According to r2SCAN, an O atom (bonded to 2 Ga and 1 Zn; 2.74 Å from the defect) at interstitial H (charge -1; as a hydroxyl; nearest metals Ga at 2.3 Å, In at 2.6 Å, Zn at 3.0 Å, Ga at 3.1 Å and In at 3.1 Å) in a-InGaZnO₄ at a low density of 4.75 g/cm³ (remark: not checked against measurements; a learned potential made the glass; metals trap two of the electrons, and in HSE06 such forms are almost never as stable as charge +1; without the cell's charged background, about 0.2 eV higher per unit of positive charge; with the core hole its sign may differ) has an initial-state oxygen 1s core-electron binding energy minus its mean value in the film without defects of 0.03 eV and an initial-state O 1s core-level shift (CLS) from the same atom's binding energy in the pristine structure of -0.14 eV. At the PBEsol ΔSCF on HSE06 geometries level, a Si atom (bonded to 4 Si at 2.31 to 2.47 Å; 0.0 Å from the defect's centre; 0.5 Å into the Si from the Si/SiO2 interface at the channel's upper face) at a Si dangling bond (backed by three Si) (charge -1; 0.5 Å into the Si from the Si/SiO2 interface at the channel's upper face) in a stack of dielectric stack of HfO₂ on nitrided SiO₂ on the (001) surface of silicon (remark: atoms' shifts narrowly missed their lab check; one small model of the interface; the frozen core made Si's shifts 12% too large in test molecules) shows a Si 2p binding energy shift with respect to the same atom without the defect of -0.50 eV, a Si 2p initial-state shift referenced to the same atom without the defect of -0.34 eV and a Si 2p chemical shift due to final-state effects, relative to the same atom in the defect-free system of -0.16 eV. According to r2SCAN, the bcc-Mo Σ5 (001) twist grain boundary containing F (GB solute coverage = 1.01 atoms nm⁻²) (remark: this method missed its lab check) has an impurity segregation energy at its preferred segregation site, relative to its preferred site in bulk molybdenum (negative if bound) of -2.46 eV. According to r2SCAN+rVV10, the polar Pca2₁ phase of Hf₀.₂₅Zr₀.₇₅O₂ with 12.5 cat.% Gd and compensating vacancies on 3.12% of O sites (zero stress, single Zr₂₁Hf₇Gd₄O₆₂ SQS, single domain, axis 1 ∥ long axis, axis 3 ∥ P (fluorite reference)) (remark: not checked against measurements; the polar phase is strongly distorted; a more distorted form of the stress-free polar phase is lower; uncertain, as one strain is very soft; linear only in small strains; functionals disagree widely) has a piezoelectric strain coefficient d33 of -1.7 pm/V. According to HSE06, an Y substitutional on Si in GeSi₃ (#115) (ordered alloy, Wyckoff position 2g with 2 Si and 2 Ge neighbors at an average distance of 2.38 Å) (remark: this method missed its lab check) has a trap level E_t − E_v (-1/+1) of 0.26 eV and a trap depth E_c − E_t (-1/+1) of 0.67 eV. According to PBEsol (partly with r2SCAN force constants) + T-matrix and Boltzmann transport, an As substitutional on P in zinc-blende AlP (#216) (electrically neutral, 1x10^20 defects/cc) (remark: the same calculation in r2SCAN missed its lab check) has a phonon thermal conductivity k_ph at 300 K for a Casimir length of 20 nm of 10.2 W m-1 K-1, a phonon thermal conductivity k_ph at 300 K for a Casimir length of 100 nm of 20.8 W m-1 K-1 and a phonon thermal conductivity k_ph at 300 K for a Casimir length of 1000 nm of 35.7 W m-1 K-1. At the HSE06 ΔSCF on r2SCAN geometries level, an O atom (neighbours Ga at 1.83 Å (which has 4 O), In at 2.10 Å (6 O), In at 2.14 Å (5 O)) in amorphous In-Ga-Zn-O (In:Ga:Zn = 1:2:1) (no defects, quench #4) (remark: not checked against measurements; a learned potential made the glass) shows an O 1s XPS binding energy shift vs. the mean over O atoms in the defect-free film of -0.02 eV. At the LAK level, YRuSi (#62) (r2SCAN-relaxed structure, b < a < c) shows an average carrier speed at the Fermi level of 2.99 ×10⁵ m/s. At the ωB97M-V//ωB97X-D3(BJ) level, gaseous MnBr(CO) (name: bromo(carbonyl)manganese) shows a change in cation energy upon geometry optimization from the neutral structure of -0.55 eV. At the HSE06 + transition-state theory with a kT/h prefactor level, a Si dangling bond (backed by three Si) near the interface of SiO2 on Si0.75Ge0.25(001) strained to Si (0.8 Å into the Si0.75Ge0.25 from interface 2, total charge +1, reaction: Si-H + H on an anion → bare Si + H2) (remark: one path at one site in one model; the H2 is bound to the site; the reactants have a lower arrangement; this method missed its lab check) shows a decadic logarithm of the forward rate constant in 1/s, corrected for zero-point energy, at 125 °C of 11.0 and a decadic logarithm of the forward rate constant in 1/s, corrected for zero-point energy, at 400 °C of 12.0. At the r2SCAN+rVV10 level, the reaction Mo(CO)5* + H2 → Mo(CO)5(H2) (which leaves the surface) on TiN(111), with a full layer of O in the places of the next N, and H on one O in three, carrying the product of Mo(CO)6 → Mo(CO)5* + CO (0.93 nm² cell) (remark: not checked against measurements; a structure isn't fully relaxed; the precursor's own reaction is doubtful) shows a reaction energy from the separated reactants to the separated products of 0.78 eV and a gaseous product desorption energy of 0.64 eV. According to HSE06 (partly with r2SCAN force constants) + T-matrix and Boltzmann transport, interstitial N in zinc-blende GeSi (F-43m) (ordered model, charge -1, no free-carrier scattering, 1e20 defects/cm³) (remark: the same calculation in r2SCAN missed its lab check on dopants that give free carriers; from a small supercell, whose images affect the defect strongly; the real, disordered material conducts heat much less well) has a phonon thermal conductivity k_ph at 300 K for a Casimir length of 20 nm of 7.89 W m-1 K-1, a phonon thermal conductivity k_ph at 300 K for a Casimir length of 100 nm of 15.9 W m-1 K-1 and a phonon thermal conductivity k_ph at 300 K for a Casimir length of 1000 nm of 27.9 W m-1 K-1. At the DD-r2SCAN level, a H interstitial next to a F interstitial in monoclinic HfO₂ (spin-polarized, total moment 1 μB at charge state -1 and 0 μB at charge state -2, not the lowest-energy structure but a metastable one at charge state -2) (remark: one charge is never the lowest (negative U); the pair isn't bound at some charges; such values missed their lab check) shows a ΔE_rel at q = -1, initial geometry q = -2 of 0.81 eV, a dimensionless Huang–Rhys coupling constant S for the defect relaxing in charge state -1 from its charge -2 geometry of 22, an effective vibrational quantum ħΩ at charge -1 along the generalized coordinate Q between charge states -1 and -2 of 28 meV, a ΔE_rel at q = -2, initial geometry q = -1 of 0.61 eV, a dimensionless Huang–Rhys coupling constant S for the defect relaxing in charge state -2 from its charge -1 geometry of 15 and an effective vibrational quantum ħΩ at charge -2 along the generalized coordinate Q between charge states -1 and -2 of 27 meV. At the r2SCAN level, interstitial H near the interface of amorphous HfO2 on amorphous Al2O3 (0.3 Å into the amorphous Al2O3 from interface 2, bonded to 1 O at charge +1, bonded to 2 Hf at charge -1) (remark: one site in one model; shallow levels aren't counted; its depth differs with its charge) shows a stable charge state at the VBM of amorphous HfO₂ of 1 e and a stable defect charge for the Fermi level at the bottom of the conduction band of amorphous HfO₂ of -1 e. According to r2SCAN+rVV10, a freestanding Hf₀.₅Zr₀.₅O₂ membrane with (101) faces and 5 cation layers, derived from the tetragonal P42/nmc polymorph (indices based on a 3.6 × 3.6 × 5.2 Å unit cell, layered Hf/Zr ordering, 3 adsorbed NH₃ per face, 45 Å² surface cell) (remark: not checked against measurements; it may have no barrier to the lower form; some molecules are loosely bound and turn easily; sensitive to the arrangement of H; only metastable) has an effective coordination number (ECoN) of cation layer 1 from the higher-vacuum-level surface of 6.3, an effective coordination number (ECoN) of cation layer 2 from the higher-vacuum-level surface of 6.4, an effective coordination number (ECoN) of cation layer 3 from the higher-vacuum-level surface of 6.4, an effective coordination number (ECoN) of cation layer 4 from the higher-vacuum-level surface of 6.4 and an effective coordination number (ECoN) of cation layer 5 from the higher-vacuum-level surface of 6.4. At the RPBE on rescaled r2SCAN geometries level, oxygen trapped by the titanium vacancy in TiSi (#62) (remark: not checked against measurements) shows a log₁₀ c_v for 50% O trapping at 100 °C (c_v in vacancies per host atom) of -13.7, a log₁₀ c_v for 50% O trapping at 400 °C (c_v in vacancies per host atom) of -7.7 and a log₁₀ c_v for 50% O trapping at 800 °C (c_v in vacancies per host atom) of -5.0. According to r2SCAN+rVV10, the Na adatom defect in free-standing monolayer WSe₂ (2H phase) (remark: depends on the cell's size; a carrier spreads over the cell; such values missed their lab check) has a trap level E_t − E_v (0/+1) of 1.32 eV, a trap depth E_c − E_t (0/+1) of 0.38 eV, a defect level ε(+1/0) with respect to the vacuum level of -4.02 eV, a trap level E_t − E_v (-1/0) of 2.09 eV, a trap depth E_c − E_t (-1/0) of -0.39 eV and a defect level ε(0/-1) with respect to the vacuum level of -3.25 eV. According to RPBE//r2SCAN+rVV10, the removal of one surface atom as SiF4(g) on α-cristobalite SiO2(101) with 4.9 F per nm², after replacing 1.2 O per nm² by 2 F each (1.63 nm² cell) (remark: not checked against measurements; an upper bound) has a removal energy at the easiest site found, with any ligands taken from the surface of 1.28 eV. According to r2SCAN+rVV10//rev-vdW-DF2, SiF₃CH₃* dissociation to CH₃* + SiF₃* over the Ru/Si-terminated CsCl-type RuSi(110) slab (remark: the same calculation in rev-vdW-DF2 missed its lab check; DFT didn't follow the whole path) has a transition-state energy relative to the adsorbed reactant of 1.14 eV and a transition-state energy relative to the gas-phase reactant of 0.79 eV. At the transition-state theory on rev-vdW-DF2//r2SCAN+rVV10 level, the reaction Ru(tmm)(CO)3 → C7H5O3Ru* + H* (by C-H scission; Ru(tmm)(CO)3 = tricarbonyl(trimethylenemethane)ruthenium) at a full inhibitor layer of isopropanol (bound by iPrOH → C3H7O* + ½ H2; 3.8 per nm²) on clean (0001) facet of Ru (A = 1.57 nm², P = 10 Pa) (remark: not checked against measurements; assumes that the H is carried off; with estimated vibrations) shows a base-10 logarithm of the per-site net rate in s⁻¹ at 150 °C, assuming no competing reactions of -9.0, a base-10 logarithm of the per-site net rate in s⁻¹ at 250 °C, assuming no competing reactions of -7.5 and a base-10 logarithm of the per-site net rate in s⁻¹ at 350 °C, assuming no competing reactions of -6.5. At the ωB97X-D3(BJ) level, gaseous In(CH2tBu)Cl2⁺ (doublet, cation of: dichloro(neopentyl)indium) (remark: the ion is at best metastable) shows an In–C interatomic distance (central atom to ligand) of 2.376 Å, an In–Cl interatomic distance (central atom to ligand) of 2.247 Å, a narrowest C–In–Cl angle of 105 °, a largest angle subtended at In by C and Cl of 110 ° and a bond angle ∠(Cl–In–Cl) of 144 °. According to r2SCAN-D4/SMD//B3LYP-D4, the process Si(OCH₃)(OSiH₃)₃ + HF → SiF(OCH₃)(OSiH₃)₂ + SiH₃(OH) in the aqueous phase (1 M undissociated species in pure water, implicit solvent only) (remark: checked against only a few measurements; the continuum hydrates HF too weakly) has a Gibbs free energy of reaction at 25 °C of -30.8 kJ mol⁻¹. At the rev-vdW-DF2 on r2SCAN+rVV10 geometries level, the reaction B-N + HF → B-F + H-N of one molecule with one B-N bond in a-BN with sp² hybridization (one typical bond, r = 1.46 Å, θ(B–N–B) = 121°/129° to it, nearest neighbors of attacked B: 3 N, of leaving N: 3 B) (remark: the same calculation in r2SCAN+rVV10 missed its lab check on reaction energies; the glass is a bond-switching model) shows a ΔE_r with respect to the isolated gas molecule and the empty glass host (exothermic if < 0) of -0.41 eV. At the PBEsol on r2SCAN geometries level, migration of the Mo interstitial in TiB₂ (#191) (remark: not checked against measurements) shows an in-plane migration barrier, (001) plane of 1.14 eV, a migration barrier in all three dimensions of 2.06 eV, a relative energy of the true interstitial configuration, referenced to the most stable configuration with the atom on a host site of 0.38 eV and a migration barrier for purely interstitial diffusion, without occupying a host lattice site of 0.76 eV. According to scalar-relativistic ωB97M-V, an isolated pair of neutral Te and Bi atoms (lowest electronic state found, head-on collision, by centre-of-mass energy) (remark: not checked against measurements) has a minimum interatomic separation R_min in a collision at 300 eV of 1.056 Å, a minimum interatomic separation R_min in a collision at 1000 eV of 0.791 Å and a minimum interatomic separation R_min in a collision at 3000 eV of 0.579 Å. According to HSE06, V_O in a-In-Ga-Zn-O (In:Ga:Zn = 5:1:3) (mean over 3 sites with 4 In around the O site, Fermi level at the conduction band minimum, against ½O2) (remark: a learned potential made the glass; not checked against measurements; some of its traps are shallow in r2SCAN, and may ionise in a larger cell) has an E_form, charge state 0 of 3.37 eV. According to HSE06 at r2SCAN's lattice, a Si substitutional on Ga next to a Fe substitutional on Ga in GaN (C1 geometry, q = +1) has a mean separation of the defect's silicon atom from 4 neighbouring nitrogen atoms of 1.780 Å. At the a collision-limit estimate on r2SCAN-D4//PBE0-D3(BJ) level, the gas-phase reaction [Sc(SMe)3]2 → 2 Sc(SMe)3 (remark: not checked against measurements) shows an upper limit of log10 k∞ (k∞ in s⁻¹) at 200 °C of -6.8, an upper limit of log10 k∞ (k∞ in s⁻¹) at 300 °C of -1.9 and an upper limit of log10 k∞ (k∞ in s⁻¹) at 400 °C of 1.5. At the a collision-limit estimate on PBE0-D3(BJ) with Lindemann falloff level, the gas-phase reaction Al(CH3CH(CH2)CH3)2(hfac) → Al(CH3CH(CH2)CH3)2 + hfac (hfac: hexafluoroacetylacetonate) (remark: not checked against measurements) shows an upper bound on the rate constant as log10(k/s⁻¹), 300 °C, 100 Pa N₂ of -29.7. According to unimolecular rate theory on PBE0-D3(BJ), gaseous F2 (10 Pa in N₂ carrier gas at 100 Pa) (remark: the same calculation in ωB97M-V missed its lab check on main-group rates) has a log10 of the upper limit to the total single-step unimolecular decomposition rate in s⁻¹ at 100 °C of -12.0, a log10 of the upper limit to the total single-step unimolecular decomposition rate in s⁻¹ at 200 °C of -8.1, a log10 of the upper limit to the total single-step unimolecular decomposition rate in s⁻¹ at 300 °C of -5.5, a log10 of the upper limit to the total single-step unimolecular decomposition rate in s⁻¹ at 400 °C of -3.7 and a minimum possible temperature for the overall single-step unimolecular decomposition rate to reach 0.01 s⁻¹ of 530 °C. According to r2SCAN ΔSCF on r2SCAN+rVV10 geometries, a C atom (bonded to H and 2 O, and to N of the surface) of intact adsorbed HCOOH on bare cubic TaN(100), distorted (coverage 0.65 per nm²) (remark: not checked against measurements; the thin slab distorts; the surface is metastable, as it has a lower form; the slab is probably too thin, so it may be 0.4 eV off; at best metastable, as a reacted form is lower) has an E_B(C 1s) + φ(adsorbate-free surface) − E_B(C 1s of gaseous HCOOH, site bonded to H and 2 O) of -3.67 eV, an initial-state part of the C 1s shift (relative to C bonded to H and 2 O in gaseous HCOOH, after adding the adsorbate-free surface's work function) of 0.06 eV and a final-state (screening) part of the C 1s shift (relative to C bonded to H and 2 O in gaseous HCOOH, after adding the adsorbate-free surface's work function) of -3.73 eV. According to ωB97M-V/SMD//B3LYP-D4, the reaction of HO₂⁻ with Si(OH)₂-Si in aqueous solution (Si-Si bond oxidation, (100)-like edge of a Si10 cage cluster capped with H) (stepwise oxidation mechanism, 3 additional explicit waters, etchant concentration 1 mol/L) (remark: this method missed its lab check) has an activation free energy at 25 °C (largest rise from the reactants or any earlier minimum) of 32.8 kJ mol⁻¹ and a log10(k_Eyring/s⁻¹) per bond at 25 °C with 1 mol/L etchant of 7.0.